formula & symmetry & case & theory & mean radial displacement of the defect's first coordination shell (positive outward) [Å] & greatest distance moved by any host atom [Å] \\
\hline
wurtzite MgTe & P6₃mc & neutral magnesium vacancy, 36-atom cell & r2SCAN & -0.048 & 0.143 \\
cubic ordered V₃Ge₀.₅Si₀.₅ & Pm3̄ & neutral silicon-on-germanium antisite, 32-atom cell & PBE & -0.031 & 0.031 \\
NaLaOSe & R3m & neutral Na vacancy, 28-atom cell & PBE & 0.024 & 0.105 \\
2H-CuGaO2 & P63/mmc & neutral O vacancy, 32-atom cell & PBEsol & -0.132 & 0.367 \\
monoclinic Zn₃HgMgS₅ & Cm & neutral mercury-on-zinc antisite (site 1 of 3), 30-atom cell & PBEsol & 0.176 & 0.186 \\
SnSi4C5 & I-4 & neutral Si vacancy, 30-atom cell & PBEsol & 0.210 & 0.230 \\
rhombohedral ordered AlP₀.₇₅As₀.₂₅ & R3m & neutral arsenic vacancy, 32-atom cell & PBE & -0.180 & 0.183 \\
cubic VCr₂O₄ & Fd3̄m & neutral oxygen vacancy, 28-atom cell & PBEsol & -0.066 & 0.135 \\
rhombohedral ordered Ga₀.₅Al₁.₅O₃ & R3 & neutral aluminum vacancy (site 1 of 3), 40-atom cell & PBEsol & 0.155 & 0.178 \\
trigonal ordered ZnS₀.₅Se₀.₅ & P3m1 & neutral sulfur vacancy (site 3 of 3), 36-atom cell & PBE & -0.057 & 0.782 \\
orthorhombic ordered Zr₀.₂₅Ti₀.₇₅N & Cmmm & neutral nitrogen vacancy (next to 4 Ti and 2 Zr), 32-atom cell & PBE & 0.067 & 0.099 \\
monoclinic TaSbO₅ & Pm & neutral oxygen vacancy (next to 2 Sb and 1 Ta), 28-atom cell & LDA & -0.007 & 0.243 \\
monoclinic ordered AlP₀.₂As₀.₈ & Cm & neutral arsenic vacancy (site 4 of 4), 30-atom cell & PBEsol & -0.296 & 0.500 \\
tetragonal PdIrGe & P4/nmm & neutral palladium-on-iridium antisite, 24-atom cell & PBE & -0.035 & 0.260 \\
trigonal Pb₃SiGe₂C₆ & P31m & neutral lead vacancy, 36-atom cell & PBE & -0.039 & 0.190 \\
hexagonal Pb₃Ga & P6₃/mmc & neutral gallium vacancy, 24-atom cell & PBE & 0.013 & 0.066 \\
PdSe & P-3m1 & neutral Pd-on-Se antisite, 36-atom cell & PBEsol & 0.119 & 0.493 \\
monoclinic AlAg & Pm & neutral silver vacancy (site 4 of 4), 32-atom cell & r2SCAN & -0.049 & 0.116 \\
layered MnLi₂O₃ & C2/m & neutral lithium vacancy (site 1 of 3), 36-atom cell & LDA & 0.057 & 0.074 \\
tetragonal Ge₂SiN₄ & I4̄2d & neutral silicon vacancy, 28-atom cell & r2SCAN & 0.089 & 0.134 \\
trigonal SnGeS₃Se & P3m1 & neutral sulfur vacancy (site 3 of 3), 24-atom cell & PBE+D3(BJ) & 0.095 & 0.486 \\
baddeleyite-type HfO₂ & - & neutral hafnium vacancy, 24-atom cell & PBEsol & 0.198 & 0.509 \\
Sc2YInAl2N6 & P1 & neutral Sc vacancy (site 2 of 2), 36-atom cell & PBE & 0.326 & 0.504 \\
trigonal ScGe₂SbTe₅ & P3m1 & neutral antimony-on-germanium antisite (site 2 of 2), 36-atom cell & rev-vdW-DF2 & 0.078 & 0.154 \\